DFT results

Formula	Space group	Case	Theory	Mean atomic volume [Å^3/atom]
ordered Sn0.0625Si0.4375Ge0.5	P-4m2	at 2 gigapascals	DFT (PBE)	22.3
CuIn2Al3O8	Cm	-0.5% biaxial strain in the (001) plane	MACE-MPA-0 (machine-learned potential)	11.3